{"formula": "Er3Ge4Tb2", "sg": "P2_1/c", "xc": "DFT-r2SCAN", "modulus of rigidity [GPa]": 40, "Young's modulus (Y) [GPa]": 102}
{"formula": "F48Mo8NbY7", "sg": "P-1", "xc": "r²SCAN+U", "modulus of rigidity [GPa]": 14, "Young's modulus (Y) [GPa]": 25}
{"formula": "ordered In0.25Al0.75N", "sg": "Cm", "xc": "DFT-r2SCAN", "modulus of rigidity [GPa]": 104, "Young's modulus (Y) [GPa]": 263}
{"formula": "CuSbSiTe", "sg": "R3m", "xc": "r²SCAN+rVV10", "modulus of rigidity [GPa]": 27, "Young's modulus (Y) [GPa]": 70}
{"formula": "F6LiRbSn", "sg": "P-31c", "xc": "r²SCAN+rVV10", "modulus of rigidity [GPa]": 13, "Young's modulus (Y) [GPa]": 35}
{"formula": "ordered SnTe0.25S0.75", "sg": "Pm", "xc": "r²SCAN+rVV10", "modulus of rigidity [GPa]": 20, "Young's modulus (Y) [GPa]": 50}
{"formula": "Au2Ba", "sg": "P6/mmm", "xc": "DFT-r2SCAN", "modulus of rigidity [GPa]": 18, "Young's modulus (Y) [GPa]": 49}
{"formula": "CNTh2", "sg": "R-3m", "xc": "DFT-r2SCAN", "modulus of rigidity [GPa]": 89, "Young's modulus (Y) [GPa]": 226}